{"formula": "Mg2ScCr3Se8", "sg": "R-3m", "case": "at 600 K", "xc": "DFT (r2SCAN)", "lattice thermal conductivity along the a axis within a single 100 nm grain [W/m·K]": 2.6, "phonon thermal conductivity in the b direction inside one 100 nm grain [W/m·K]": 2.6, "phonon thermal conductivity in the c direction inside one 100 nm grain [W/m·K]": 2.8}